DFT results

Pt2Ti3Al5 (P4/mmm) was studied in mBEEF, where its density of states within about 0.2 eV of the Fermi level equals 0.406 states/eV per atom.

Pd5Si (C2/m) was studied in PBEsol, where its density of states within about 0.2 eV of the Fermi level equals 0.616 states/eV per atom.

Within r2SCAN, Sn2ZnBi2 (I4/mmm) is found to have a density of states within about 0.2 eV of the Fermi level of 0.495 states/eV per atom.

Within LAK, cubic tantalum carbide (-3.6% biaxial strain parallel to (111)) is found to have a density of states within about 0.2 eV of the Fermi level of 0.279 states/eV per atom, a mean Fermi velocity of 10.61 10⁵ m/s, an energy relative to the unstrained cell of 66.14 meV/atom and a mean in-plane stress, positive in tension of -27.01 GPa.

PtSe (R-3m) was studied in SCAN, where its density of states within about 0.2 eV of the Fermi level equals 0.496 states/eV per atom and its mean Fermi velocity equals 6.798 10⁵ m/s.

YGaSnSi (P4/mmm) was studied in HSE06, where its density of states within about 0.2 eV of the Fermi level equals 0.298 states/eV per atom.

beta-diniobium carbide (P-31m) (P = 3 GPa) was studied in AM05, where its density of states within about 0.2 eV of the Fermi level equals 0.440 states/eV per atom.

Pd2MnGa (Fm-3m) was studied in r2SCAN+SOC, where its density of states within about 0.2 eV of the Fermi level equals 0.426 states/eV per atom, its largest spin moment on one atom equals 4.064 μB and its largest orbital moment on one atom, in size equals 0.009 μB.